scalar-relativistic MP2 run on isolated neutral F–V diatomic system, lowest electronic state found, relative to the separate atoms (remark: not checked against measurements) finished: interaction energy (0.45 Å apart) = 649.3 eV, interaction energy (0.5 Å apart) = 466.1 eV, interaction energy (0.6 Å apart) = 243.4 eV, interaction energy (0.7 Å apart) = 133.4 eV, interaction energy (0.8 Å apart) = 77.02 eV, interaction energy (0.9 Å apart) = 45.76 eV
scalar-relativistic LDA run on an isolated pair of neutral Ge and Re atoms, lowest electronic state found, relative to the separate atoms (remark: not checked against measurements; lacks spin-orbit coupling, which matters here) finished: interaction energy (1.6 Å apart) = 7.653 eV, interaction energy (1.8 Å apart) = -0.441 eV, interaction energy (2 Å apart) = -3.569 eV, interaction energy (2.2 Å apart) = -4.364 eV
scalar-relativistic ωB97M-V run on isolated neutral Ti–Lu diatomic system, lowest electronic state found, relative to the separate atoms (remark: not checked against measurements) finished: interaction energy (2.2 Å apart) = 0.064 eV
scalar-relativistic CCSD(T) run on isolated neutral Mg–In diatomic system, lowest electronic state found, relative to the separate atoms (remark: not checked against measurements) finished: interaction energy (0.2 Å apart) = 10560.5 eV, interaction energy (0.25 Å apart) = 6493.6 eV, interaction energy (0.3 Å apart) = 4293.3 eV, interaction energy (0.35 Å apart) = 2997.3 eV, interaction energy (0.4 Å apart) = 2136.0 eV, interaction energy (0.45 Å apart) = 1536.5 eV
scalar-relativistic PBE0 run on an isolated pair of neutral Ir and Pt atoms, lowest electronic state found, relative to the separate atoms (remark: not checked against measurements) finished: interaction energy (0.45 Å apart) = 7862.7 eV, interaction energy (0.5 Å apart) = 5475.2 eV, interaction energy (0.6 Å apart) = 2801.9 eV, interaction energy (0.7 Å apart) = 1548.2 eV, interaction energy (0.8 Å apart) = 890.6 eV, interaction energy (0.9 Å apart) = 526.0 eV
scalar-relativistic PBE0 run on isolated neutral Rb–Bi diatomic system, lowest electronic state found, relative to the separate atoms (remark: not checked against measurements) finished: interaction energy (0.35 Å apart) = 10434.6 eV, interaction energy (0.4 Å apart) = 7206.3 eV, interaction energy (0.45 Å apart) = 5066.9 eV, interaction energy (0.5 Å apart) = 3624.6 eV, interaction energy (0.6 Å apart) = 1994.4 eV, interaction energy (0.7 Å apart) = 1180.3 eV
scalar-relativistic ωB97M-V run on isolated neutral Na–Cu diatomic system, lowest electronic state found, relative to the separate atoms (remark: not checked against measurements) finished: interaction energy (1 Å apart) = 49.50 eV, interaction energy (1.1 Å apart) = 30.17 eV, interaction energy (1.2 Å apart) = 18.64 eV, interaction energy (1.3 Å apart) = 11.64 eV, interaction energy (1.4 Å apart) = 7.271 eV, interaction energy (1.5 Å apart) = 4.446 eV
scalar-relativistic PBE0 run on isolated neutral Ir–Au diatomic system, lowest electronic state found, relative to the separate atoms (remark: not checked against measurements; lacks spin-orbit coupling, which matters here) finished: interaction energy (2 Å apart) = 0.956 eV, interaction energy (2.2 Å apart) = -1.398 eV, interaction energy (2.4 Å apart) = -2.129 eV